Calculated properties

Cr<sub>6</sub>FeCoB<sub>4</sub> (Amm2, #38) / r²SCAN / distance from B to its farthest first-shell neighbor 2.194 Å